Computed values

the gas-phase dissociation C2F3Cl⁺ → CF2CCl + F⁺ (parent molecule: chlorotrifluoroethylene) was studied in ωB97M-V//ωB97X-D3(BJ) (remark: not checked against measurements), where its dissociation energy (T = 0 K) equals 13.04 eV.
Within ωB97M-V//ωB97X-D3(BJ), F⁻ formation from gas-phase TiF3Cl⁻ by neutral loss of TiF2Cl (remark: not checked against measurements) is found to have a dissociation energy (T = 0 K) of 4.32 eV.
[TiO(C7H3NO4)(H2O)3] in water (pentagonal bipyramidal, singlet, ligand bound by 2 carboxyl O and 1 ring N; ligand, in any protonation state: dipicolinate) was studied in B3LYP-D4/C-PCM with 12 explicit outer waters, where its avg. d(Ti–O_carboxyl) equals 2.087 angstrom, its ⟨r(Ti–N_ring)⟩ equals 2.201 angstrom, its average Ti–O(oxo) bond length equals 1.663 angstrom, its d_avg(Ti–OH₂) equals 2.231 angstrom, its nHB donated to outer-shell waters equals 6 and its number of HOH···solute hydrogen bonds from the outer waters equals 6.
N2(ads) on NiAl(110) with Al/Ni termination was studied in optB88-vdW//rev-vdW-DF2 (remark: the same calculation in rev-vdW-DF2 missed its lab check), where its Ead (negative = bound) equals -0.15 eV and its formation energy referenced to gas-phase NH3 and H2 equals 1.40 eV.